Formula; Space group; System; Method; Remark; Result
NiAl; Pm-3m; Ti on Ni's site; PBEsol on r²SCAN geometries; not checked against measurements; defect formation energy of dissolved Ti, chemical potentials fixed by bulk Ti and bulk Ni 1.94 eV
Ru₂Al₃; No. 139; V_Al–Cl complex, lowest-energy Al site, Cl coordinated by 4 Ru and 5 Al, vacancy formation energy included, Cl from HCl releasing H₂, Al referenced to the pure element; DFT-r2SCAN; not checked against measurements; "solution energy E_sol excluding zero-point energy 3.92 eV; heat of solution with zero-point correction 3.93 eV"
F-doped silicon oxide (SiOF) with 7 at.% F (amorphous Si₃₆F₈O₆₈ model); -; one Cl2 molecule, most stable site in a single supercell, center 2.8 Å from the nearest unperturbed host atom, shortest guest–host distance d(Cl–O) = 2.82 Å; r²SCAN+rVV10; "not checked against measurements; the glass is a bond-switching model"; "energy of solution from the gas phase (negative if energetically favourable) -0.46 eV; vibrational zero-point contribution to the solution energy E_sol 0.03 eV"
hydrogenated amorphous silicon carbide (SiC:H) with 42% H (modelled as Si40C44H60); -; one H2 molecule, at one cell's lowest site, centred 2.15 Å from the nearest atom of the undisturbed glass, closest contact H to H 2.08 Å; r²SCAN+rVV10; "not checked against measurements; the glass is a bond-switching model"; "energy of solution from the gas phase (negative if energetically favourable) -0.03 eV; vibrational zero-point contribution to the solution energy E_sol 0.09 eV"
CoSi; No. 198; V_Si–F complex, F neighbouring 6 Co and 3 Si, vacancy creation included, F from HF precursor giving off H₂, Si removed to its elemental phase; PBEsol on rescaled r²SCAN geometries; not checked against measurements; "solution energy E_sol excluding zero-point energy 5.34 eV; impurity solution energy after r2SCAN zero-point correction 5.26 eV"
Ti₂CN; No. 141; nitrogen-site ruthenium (Ru_{N}), chemically ordered alloy; PBEsol on r²SCAN geometries; not checked against measurements; heat of solution of ruthenium (references: bulk Ru, N₂) 8.40 eV
Si₃₂C₁₆O₄₈H₃₂ model of organosilicate glass (SiCOH) in which one bridge in four is CH₂; -; one CO2 molecule, most stable site in a single supercell, center 3.02 Å from the nearest unperturbed host atom, shortest guest–host distance d(O–H) = 2.64 Å; PBE0-D3(BJ) on r²SCAN+rVV10 geometries; "not checked against measurements; the glass is a bond-switching model"; energy of solution from the gas phase (negative if energetically favourable) -0.40 eV
single interstitial Co atom in a-HfO₂; -; total charge +3, EF halfway between the band edges, sample mean over cells with the metal at each cell's lowest-energy site; r²SCAN+rVV10 on r²SCAN geometries; "not checked against measurements; a learned potential made the glass"; "formation energy with μ_Co = E(bulk Co) 1.90 eV; solution energy with a gas-phase Co atom as reference -2.99 eV"
RhSi; No. 62; V_Si–B complex, B coordinated by 6 Rh and 2 Si, vacancy formation energy included, B referenced to α-rhombohedral boron and removed Si to elemental Si; r²SCAN+rVV10 on rescaled r²SCAN geometries; not checked against measurements; solution energy E_sol excluding zero-point energy 2.04 eV
an extra Sr atom in hydrogenated amorphous silicon nitride (SiN:H) with 20% H; -; charge 0, mean over cells' lowest sites; r²SCAN+rVV10 on r²SCAN geometries; "not checked against measurements; the glass is a bond-switching model; the guest binds to a flaw of the glass in some cells"; "formation energy with μ_Sr = E(bulk Sr) -2.78 eV; solution energy with a gas-phase Sr atom as reference -4.75 eV"
an extra Cu atom in amorphous Ta2N; -; relaxed from the largest voids, mean over sites; DFT-r2SCAN; "not checked against measurements; a learned potential made the glass; the glass settled further at some sites"; formation energy with μ_Cu = E(bulk Cu) 0.00 eV
RuAl; No. 221; aluminum-site silver (Ag_{Al}), chemical potentials bounded by the elemental phases or spontaneous vacancy formation, competing compounds not considered; PBEsol on r²SCAN geometries; not checked against measurements; "defect formation energy of dissolved Ag, Ru-rich chemical potentials, bulk Ag reference 1.99 eV; defect formation energy of dissolved Ag, Al-rich chemical potentials, bulk Ag reference 3.25 eV"